Simulation summary

La₃PdPtGe₄ (Cm) was studied in PET-MAD-S 1.6 (machine-learned potential), where its VRH shear modulus G equals 36.57 GPa, its E_Hill equals 94.55 GPa, its highest Γ-point phonon frequency of the simulation cell equals 219.8 cm^-1, its alloy formation enthalpy from the C2/m parent compounds La₃Pt₂Ge₄ and La₃Pd₂Ge₄ equals 0.538 meV/atom, its polycrystalline Poisson's ratio ν (Hill average) equals 0.293 and its longitudinal sound velocity vl (polycrystalline) equals 3.929 km s⁻¹.
Within PET-MAD-S 1.6 (machine-learned potential), Ag₅AuSn₄Sb₄ (P1̄) is found to have a VRH shear modulus G of 15.47 GPa, an E_Hill of 42.74 GPa, a highest Γ-point phonon frequency of the simulation cell of 161.3 cm^-1, a polycrystalline Poisson's ratio ν (Hill average) of 0.381, a longitudinal sound velocity vl (polycrystalline) of 3.111 km s⁻¹ and a vt (polycrystal) of 1.362 km s⁻¹.
Within DFT (LDA), CdSnPSb (Cc) is found to have a VRH shear modulus G of 25.79 GPa, an E_Hill of 66.92 GPa and a polycrystalline Poisson's ratio ν (Hill average) of 0.297.
BaSrAgBi (F4̄3m) was studied in PET-OMat-S (machine-learned potential), where its VRH shear modulus G equals 16.02 GPa, its E_Hill equals 40.44 GPa, its second-order elastic constant C11 equals 54.63 GPa, its second-order elastic constant C12 equals 15.17 GPa, its second-order elastic constant C44 equals 13.94 GPa and its polycrystalline Poisson's ratio ν (Hill average) equals 0.262.
Within DFT (r2SCAN), Ga₂S₂Se (I4₁md) is found to have a VRH shear modulus G of 22.33 GPa, an E_Hill of 54.33 GPa, a second-order elastic constant C11 of 76.86 GPa, a second-order elastic constant C12 of 12.92 GPa, a second-order elastic constant C13 of 13.57 GPa and a second-order elastic constant C33 of 56.07 GPa.
NaMg2AlSe4 (I-42m) was studied in PET-MAD-S 1.6 (machine-learned potential), where its VRH shear modulus G equals 15.01 GPa, its E_Hill equals 40.25 GPa, its second-order elastic constant C11 equals 64.15 GPa, its second-order elastic constant C12 equals 32.89 GPa, its second-order elastic constant C13 equals 37.43 GPa and its second-order elastic constant C33 equals 43.44 GPa.
In₃Bi₃TeSe₅ (Cm) was studied in MACE-MPA-0 (machine-learned potential), where its VRH shear modulus G equals 11.07 GPa, its E_Hill equals 29.45 GPa, its highest Γ-point phonon frequency of the simulation cell equals 147.2 cm^-1, its alloy formation enthalpy from the R3m parent compounds InBiTe₂ and InBiSe₂ equals 6.945 meV/atom, its polycrystalline Poisson's ratio ν (Hill average) equals 0.331 and its longitudinal sound velocity vl (polycrystalline) equals 2.582 km s⁻¹.
HgZn₂S₃ (P3m1) was studied in Stillinger-Weber (force field), where its VRH shear modulus G equals 27.06 GPa, its E_Hill equals 73.47 GPa, its second-order elastic constant C11 equals 128.8 GPa, its second-order elastic constant C12 equals 66.18 GPa, its second-order elastic constant C13 equals 64.11 GPa and its second-order elastic constant C33 equals 126.7 GPa.
Within PET-OMat-S+D3(BJ) (machine-learned potential), MgCd4S3Te2 (I-4m2) is found to have a VRH shear modulus G of 13.99 GPa, an E_Hill of 38.38 GPa, a second-order elastic constant C11 of 75.80 GPa, a second-order elastic constant C12 of 30.83 GPa, a second-order elastic constant C13 of 44.13 GPa and a second-order elastic constant C33 of 57.92 GPa.
La₂Au₂Al (P4/mbm) was studied in SevenNet-l3i5 (machine-learned potential) (remark: doubtful: it relaxed to a cell whose proportions differ from the given one's by over 8%), where its VRH shear modulus G equals 7.76 GPa, its E_Hill equals 22.32 GPa, its second-order elastic constant C11 equals 58.26 GPa, its second-order elastic constant C12 equals 56.34 GPa, its second-order elastic constant C13 equals 60.23 GPa and its second-order elastic constant C33 equals 86.07 GPa.
Within PET-OMat-S (machine-learned potential), ordered LaP₀.₅As₀.₅ (P4/mmm) is found to have a VRH shear modulus G of 38.32 GPa, an E_Hill of 96.76 GPa, a second-order elastic constant C11 of 115.4 GPa, a second-order elastic constant C12 of 61.25 GPa, a second-order elastic constant C13 of 26.56 GPa and a second-order elastic constant C33 of 151.6 GPa.
W₄Ni₉ (R3̄m) was studied in MEAM (force field) (remark: doubtful: it relaxed to a cell whose proportions differ from the given one's by over 8%), where its VRH shear modulus G equals 446.2 GPa, its E_Hill equals 784.0 GPa, its second-order elastic constant C11 equals 1405 GPa, its second-order elastic constant C12 equals -443.2 GPa, its second-order elastic constant C13 equals -106.2 GPa and its second-order elastic constant C33 equals 518.0 GPa.
Within SevenNet-0 (machine-learned potential), potassium nickel trichloride (C2/m) (remark: doubtful: it relaxed to a cell whose proportions differ from the given one's by over 8%) is found to have a VRH shear modulus G of 4.17 GPa, an E_Hill of 11.03 GPa, a highest Γ-point phonon frequency of the simulation cell of 305.0 cm^-1, a polycrystalline Poisson's ratio ν (Hill average) of 0.322, a longitudinal sound velocity vl (polycrystalline) of 2.608 km s⁻¹ and a vt (polycrystal) of 1.336 km s⁻¹.
Ta₈CoNi₃Al₁₂ (R3̄m) was studied in EAM (force field) (remark: doubtful: it relaxed to a cell whose proportions differ from the given one's by over 8%), where its VRH shear modulus G equals 36.25 GPa, its E_Hill equals 99.11 GPa, its second-order elastic constant C11 equals 168.1 GPa, its second-order elastic constant C12 equals 97.58 GPa, its second-order elastic constant C13 equals 98.18 GPa and its second-order elastic constant C33 equals 195.7 GPa.
HfPdCuIn (F-43m) was studied in PET-OMAD-S (machine-learned potential), where its VRH shear modulus G equals 42.29 GPa, its E_Hill equals 115.1 GPa, its second-order elastic constant C11 equals 163.9 GPa, its second-order elastic constant C12 equals 125.2 GPa, its second-order elastic constant C44 equals 70.85 GPa and its polycrystalline Poisson's ratio ν (Hill average) equals 0.361.
Cd₃Zn₃Te₃SSe₂ (Cm) was studied in PET-OMat-S (machine-learned potential), where its VRH shear modulus G equals 18.57 GPa, its E_Hill equals 48.72 GPa, its highest Γ-point phonon frequency of the simulation cell equals 248.9 cm^-1, its alloy formation enthalpy from the Cm parent compounds Cd₃Zn₃S₄Se₂ and Cd₃Zn₃Te₄Se₂ equals 19.00 meV/atom, its polycrystalline Poisson's ratio ν (Hill average) equals 0.312 and its longitudinal sound velocity vl (polycrystalline) equals 3.578 km s⁻¹.